- orthorhombic calcium lutetium silver telluride (CaLuAgTe3) (Pnma, No. 62): r2SCAN+rVV10 cell volume per atom 28.7 Å³ per atom